Calculated properties

beta-gallia (C2/m), substitutional carbon impurity at the oxygen site, charge 0, at a 3-fold site of O, Cs symmetry, atom: the defect's C, with 1 O and 3 Ga as neighbours
functional: r²SCAN
ω<sub>E</sub> (stiffest axis, all other atoms clamped): 791 cm^-1
ν̃_E (intermediate-stiffness axis, all other atoms fixed): 755 cm^-1
single-atom vibrational frequency in the softest direction with all other atoms frozen: 565 cm^-1

InGaZnO<sub>4</sub> in the amorphous phase, H atom (neighbours Zn at 1.65 Å (which has 3 O), In at 2.16 Å (5 O), In at 2.43 Å (5 O); nearest O at 2.62 and 2.67 Å) at an O vacancy holding two H (charge +2; as one H on metal and a hydroxyl; the missing O was bonded to 3 In and 1 Zn; nearest metals Zn at 1.7 Å, In at 2.2 Å, In at 2.3 Å, In at 2.5 Å and Zn at 3.0 Å)
functional: r²SCAN
remark: such values missed their lab check, which had only other elements; a learned potential made the glass
²H quadrupolar coupling constant (C_Q): 0.049 MHz
electric field gradient asymmetry parameter: 0.24

8-cation-layer CeO<sub>2</sub>(110) slab (fluorite, Fm-3m) in vacuum, bare
functional: one-shot HSE06 on r²SCAN+rVV10 orbitals and geometries
remark: not checked against measurements
surface formation energy (mean of both faces): 1.16 J/m2
energy relative to the bulk cubic (fluorite, Fm-3m) phase: 377.7 meV per cation

reaction Ir(MeCp)(chd)* → Ir(cyclo[C(CH2)CHCHCHCH])(chd)* + H* on Ir(111) precovered with 5.0 O per nm², 1.61 nm² cell, chd: 1,3-cyclohexadiene
functional: harmonic transition-state theory on r²SCAN+rVV10//rev-vdW-DF2
remark: the same calculation in rev-vdW-DF2 missed its lab check on clean surfaces' barriers; any barrier to entering the layer is left out; may be too fast, as any rise to the separated fragments isn't counted
log10 of the reactive sticking coefficient at 300 °C, neglecting site blocking by the layer: 0.0

α-cristobalite SiO2(101) with 4.9 Si-H per nm², recoil ejection of O from the surface, kick along the outward normal to the O atom, which has 2 O-Si bonds to the surface and lies 1.34 Å below the highest atom, 1.63 nm² cell at 0 K, one trajectory after a recoil of 12.53 eV
functional: r²SCAN molecular dynamics
surface-normal KE of O (t = 4.49 fs): 10.72 eV
surface-normal KE of O (t = 9.61 fs): 7.10 eV
surface-normal KE of O (t = 15 fs): 4.19 eV
surface-normal KE of O (t = 23.51 fs): 2.16 eV
surface-normal KE of O (t = 34.95 fs): 1.14 eV
surface-normal KE of O (t = 51.24 fs): 0.50 eV

pristine Mo(110), bis(ethylbenzene)molybdenum adsorbed on a full inhibitor layer of 3-hexyne (bound by hexyne → C6H9* + ½ H2; 3.3 per nm²), 1.54 nm² cell
functional: r²SCAN+rVV10
remark: not checked against measurements; a structure isn't fully relaxed
molecular ΔE<sub>ads</sub> (negative for binding): -0.84 eV

TiN (titanium mononitride) (Fm-3m), substitutional aluminum impurity at the nitrogen site
functional: r²SCAN
Al Bader charge: -0.16 e
μ(Al): 0.0 μ_B
relaxation volume ΔV<sub>rel</sub>: 13.0 Å3
nearest Al–Ti separation: 2.30 Å

the gas-phase ion-pair formation e⁻ + InClI2 → InI2⁺ + Cl⁻ + e⁻
functional: ωB97M-V//ωB97X-D3(BJ)
remark: not checked against measurements
thermochemical threshold at 0 K: 7.44 eV

wurtzite cadmium(II) sulfide, interstitial silicon atom, in the growth that favours it most, with chemical potentials relative to the elements of 0 eV for Si
functional: r²SCAN+rVV10 with HSE06 band edges
remark: a lower state may be missing; not checked against measurements
formation energy E<sub>f</sub> of the defect with charge +2 for a Fermi level at the top of the valence band: -0.01 eV
formation energy E<sub>f</sub> of the defect with charge +1 for a Fermi level at the top of the valence band: 1.71 eV
formation energy E<sub>f</sub> of the defect with charge 0 for a Fermi level at the top of the valence band: 3.50 eV
defect formation energy E^f for a mid-gap Fermi level: 2.22 eV

the reaction (CH3)3CNH* → (CH3)3CN* + H* on Si-terminated Mo3Si(110)
functional: harmonic transition-state theory on optB88-vdW//rev-vdW-DF2
remark: the same calculation in rev-vdW-DF2 missed its lab check on barriers
log10(k<sub>1</sub>/s⁻¹), forward step, T = 200 °C: 1.9
log10(k<sub>1</sub>/s⁻¹), forward step, T = 300 °C: 3.9
log10(k<sub>1</sub>/s⁻¹), forward step, T = 400 °C: 5.3
lg(k<sub>rev</sub>/s⁻¹) at 300 °C, site-normalised, unit coverages: 5.0

polar o-ZrO<sub>2</sub> co-doped on the cation sublattice with Y (6.25%) and Nb (6.25%), (001) film at +2% biaxial strain, one quasi-random Zr28Y2Nb2O64 cell
functional: r²SCAN+rVV10
mean Z* of Y: 4.03 e
mean Z* of Zr: 5.38 e
mean Z* of Nb: 6.22 e
mean Z* of O: -2.68 e

hexagonal wurtzite Al<sub>0.75</sub>Sc<sub>0.25</sub>N(0001) slab between the Ta-terminated (111) surfaces of two TaC electrodes shorted together, 8 cation planes thick, ordered alloy with zigzag chains of the rarer cation, rock-salt TaC strained to fit the film, abrupt single-domain model
functional: r²SCAN+rVV10
remark: not checked against measurements
out-of-plane electric field in the film (negative when opposite to the polarization): -5.3 MV/cm

NbC (niobium(IV) carbide) (Fm-3m), substitutional ruthenium impurity at the carbon site, rich limits set by the pure elements or spontaneous vacancies, ignoring other compounds
functional: optB86b-vdW on r²SCAN geometries
remark: not checked against measurements
Ru impurity formation energy in the Nb-rich limit, referenced to bulk Ru: 4.74 eV
Ru impurity formation energy in the C-rich limit, referenced to bulk Ru: 4.87 eV

gas-phase dissociative electron attachment e⁻ + HfCp(OH) → HfCp⁻ + OH
functional: r²SCAN-D4//ωB97X-D3(BJ)
remark: not checked against measurements
thermochemical threshold at 0 K: 5.17 eV

N(CH<sub>3</sub>)<sub>4</sub>⁺-assisted Si–O cleavage by aqueous OH⁻ in the Si(OH)<sub>3</sub>-OSi(OH)<sub>3</sub> model of SiO<sub>2</sub>, 3 further explicit waters, etchant at 1 mol/L, its parts already together, associative path
functional: ωB97M-V/SMD//B3LYP-D4
remark: this method missed its lab check
E<sub>el</sub>(reactant complex) − E<sub>el</sub>(separated reactants): -117.0 kJ/mol
relative electronic energy of TS1 (Si–O formation and 2 H transfers, separated reactants taken as zero): -56.3 kJ/mol
electronic energy of the adduct intermediate relative to the separated reactants: -103.3 kJ/mol
electronic energy ΔE of the second TS (rupture of the Si–O bond) measured from the separated reactants: -77.9 kJ/mol
E<sub>elec</sub>(PC) rel. to isolated reactants: -104.5 kJ/mol

H-covered GaN(000-1), reaction Mg(C5H5)2(g) + H* → MgC5H5* + C5H6(g) (exchange with a surface group; the molecule's C atom bonds to the surface group's H atom, and the rest of the molecule stays on the surface) at a surface N atom, H on three top atoms in four, 1.05 nm² cell
functional: r²SCAN+rVV10
zero-point correction to the activation barrier (from an intermediate): -0.08 eV
zero-point energy correction to the transition-state energy relative to the separated reactants: -0.10 eV
ZPE(adsorbed state before reaction) − ZPE(separated reactants): 0.00 eV
zero-point correction to ΔE<sub>rxn</sub>, from the separated reactants to the separated products: -0.06 eV

AsGaIn≡As• near Al<sub>2</sub>O<sub>3</sub> on As-terminated In<sub>0.5</sub>Ga<sub>0.5</sub>As(001), 1.3 Å into the In0.5Ga0.5As from interface 1, the upper As-terminated (001) face of In0.5Ga0.5As against Al2O3, total charge 0, reaction: As-H → bare As + H in a nearby bond
functional: HISS + transition-state theory with a kT/h prefactor
remark: one path at one site in one model; the bonds that change differ from those named; a higher saddle may be missing; not checked against measurements
log10(k<sub>forward</sub> [s⁻¹]), ZPE included, at 125 °C: -3.6
log10(k<sub>forward</sub> [s⁻¹]), ZPE included, at 400 °C: 3.4
log10 of the ZPE-corrected reverse rate constant in s⁻¹ at 125 °C: 3.1
log10 of the ZPE-corrected reverse rate constant in s⁻¹ at 400 °C: 7.3

Mn at the Cu/β-Si<sub>3</sub>N<sub>4</sub> coincidence phase boundary, (111) plane of Cu against (0001) plane of β-Si<sub>3</sub>N<sub>4</sub>, one solute atom per 0.50 nm², matched at 9:1 surface cells, rotated by 0°, Si3N4 strained by -0.3% and -0.3%
functional: r²SCAN
remark: not checked against measurements; an idealized interface, with no sites tried inside the Si3N4; the conductor would break within itself first; the fracture surfaces are metastable
free-surface segregation energy of a substitutional solute in copper, segregated to the Cu fracture surface (negative if bound): -0.19 eV

gas-phase dissociative ionization e⁻ + ZrMeF → ZrF + CH3⁺ + 2 e⁻
functional: B2GP-PLYP-D3(BJ)//ωB97X-D3(BJ)
remark: not checked against measurements; a ground state's spin is unsure; spin-contaminated
thermochemical threshold at 0 K: 12.69 eV

pristine Co(0001), reaction Ru(EtCp)2 → Ru(EtCp)* + EtCp* (Ru(EtCp)2 = bis(ethylcyclopentadienyl)ruthenium), 0.84 nm² cell, gas at 10 Pa
functional: transition-state theory on rev-vdW-DF2//r²SCAN+rVV10
remark: this method missed its lab check on sticking probabilities; a higher saddle may lie on the way; a lower, reacted state exists; crowded by its periodic images; the product can fall back, so it assumes a further step that takes 1 s
log10 of net reaction events per site per second at 150 °C, disregarding competing reactions: 3.8
log10 of net reaction events per site per second at 250 °C, disregarding competing reactions: 3.0
log10 of net reaction events per site per second at 350 °C, disregarding competing reactions: 2.0
log10 of net reaction events per site per second at 450 °C, disregarding competing reactions: 0.2

amorphous oxide with a metal composition of In:Ga:Zn = 2:2:1, O atom (bonded to 3 In; 3.53 Å from the defect) at interstitial H (charge +1; as a hydroxyl; nearest metals Ga at 2.4 Å, Zn at 2.6 Å, In at 2.7 Å, Ga at 2.8 Å and In at 2.9 Å)
functional: r²SCAN
remark: such values missed their lab check; a learned potential made the glass
C_Q (e²qQ/h) of ¹⁷O: 4.43 MHz
electric field gradient asymmetry parameter: 0.11

amorphous Si<sub>2</sub>N<sub>2</sub>O (1.7 NH<sub>2</sub>/nm², 3.4 OH/nm², 3.4 NH/nm²), reaction PH2(tBu) → C4H10P* + H* (by P-H scission, with the H going to the surface's N or O, opening one of the surface's Si-N bonds; PH2(tBu) = (tert-butyl)phosphine), 1.18 nm² cell, gas at 10 Pa
functional: transition-state theory on rev-vdW-DF2//r²SCAN+rVV10
remark: this method missed its lab check on sticking probabilities; its edge-sharing tetrahedra may be unusually reactive; one patch of a glass that a learned potential made; the slab has a lower form
Arrhenius activation energy of the surface reaction starting from the adsorbed state at 250 °C: 1.82 eV
lg(k/s⁻¹) for the reaction starting from the adsorbed state, 250 °C: -6.1
base-10 logarithm of the reverse rate coefficient in s⁻¹ at 250 °C: -2.7
log10 of the site-normalized forward reaction rate in s⁻¹ at 250 °C, treating the reaction as irreversible: -14.3

single Mo atom on suspended h-BN monolayer containing one Stone-Wales (5-7-7-5) defect, at the transition state for passing through
functional: r²SCAN+rVV10
remark: the atom heals the defect
z (mid-plane of the sheet = 0): 0.80 Å
net Bader charge of Mo: 0.88 e
local magnetic moment on the Mo atom from Hirshfeld partitioning: 1.01 μ_B
spin moment of the whole cell (N↑ − N↓): 2 μ_B
minimum Mo–N separation: 1.98 Å
minimum Mo–B separation: 2.02 Å

bare RuAl(110) surface, C atom (in C2H5S; bonded to 2 H, C and S) of reacted EtSH (split into C2H5S (on Ru) and H (on Ru)), coverage 1.00 per nm²
functional: r²SCAN+rVV10
remark: other products may be lower
shortest C-H bond distance: 1.09 Å
d<sub>max</sub>(C–H): 1.10 Å
bonded C–C distance: 1.51 Å
interatomic distance between bonded C and S atoms: 1.85 Å
vertical position with respect to the top non-H surface atom prior to adsorption: 3.1 Å

Σ11 (7 7 10)/(1 1 14)[1-10] asymmetric tilt grain boundary in bcc Ta
functional: RPBE
remark: not checked against measurements; a lower structure may exist; may depend on the cell's size
interfacial work of separation: 3.82 J/m2

CF<sub>2</sub>CCHC(CF<sub>2</sub>)OH* → CF<sub>2</sub>CCHC(CF<sub>2</sub>)O* + H* on the Al-terminated θ-CuAl<sub>2</sub>(001) surface
functional: RPBE//rev-vdW-DF2
remark: not checked against measurements
reaction energy for separately adsorbed reactants and products: -0.73 eV

rutile TiO2 with 1 La for Ti and 1 V for Ti in 8 formula units, lowest arrangement found, stress-free, space group P1, the ideal rutile cell's axes a ≤ b, single domain at 0 K and fixed strain
functional: r²SCAN+rVV10 with PBEsol's Born charges and ε∞
remark: this method missed its lab check; the rutile cell is partly reconstructed; the cell is polar, so this may be a frozen ferroelectric's response; undoped rutile TiO2 comes out much too soft
lowest principal static dielectric constant: 17.9
middle eigenvalue of the static dielectric tensor: 36.2
largest principal static dielectric constant: 49.9

formation of Mo(OH)F<sub>4</sub>I from MoOF<sub>4</sub> and HI via gas-phase addition
functional: transition-state theory with Eckart tunneling on PW6B95-D3(BJ)//ωB97X-D3(BJ)
remark: not checked against measurements; may be far slower at low pressure
log10 k at 100 °C (high-pressure limit, k in cm³ molecule⁻¹ s⁻¹): -28.5
log10 k at 200 °C (high-pressure limit, k in cm³ molecule⁻¹ s⁻¹): -25.4
log10 k at 300 °C (high-pressure limit, k in cm³ molecule⁻¹ s⁻¹): -23.2
log10 k at 400 °C (high-pressure limit, k in cm³ molecule⁻¹ s⁻¹): -21.7

Ti-doped antipolar orthorhombic Pbca HfO<sub>2</sub> with 6.25% of the cation sites occupied by Ti, clamped to the polar phase's (001) plane at +3% biaxial strain, in its own lowest orientation, one quasi-random Hf30Ti2O64 cell
functional: r²SCAN
remark: not checked against measurements
shortest pseudocubic lattice parameter: 4.873 Å
intermediate pseudo-cubic cell parameter: 5.161 Å
maximum pseudocubic lattice parameter: 5.399 Å

isolated neutral Rb–Tc diatomic system, lowest electronic state found, the interaction energy over the bare nuclei's repulsion
functional: scalar-relativistic r²SCAN
remark: not checked against measurements; the basis may hold a barely bound electron too tightly
Coulomb screening function at an internuclear distance of 0.35 Å: 0.100

freestanding ZrO<sub>2</sub> membrane with (101) faces and 8 cation layers, derived from the polar oIII polymorph (Pca2_1), polar axis c, with 3 H2O taken up on each face and 1 × (H⁺ taken off on the positive face and H⁺ added on the negative face) per 37 Å² cell
functional: r²SCAN+rVV10
remark: not checked against measurements; sensitive to the arrangement of H; the k-mesh can miss a band edge
bulk-based EA of the positively polarized surface: 1.09 eV
χ (bulk CBM, P⁻ surface): 1.34 eV

HfSi<sub>2</sub> (hafnium disilicide) (Cmcm), silicon-on-hafnium antisite
functional: r²SCAN
Ω<sub>rel</sub> (supercell size: 108 sites): 2.4 Å3
Bader net charge of the silicon atom in the antisite defect: 0.04 e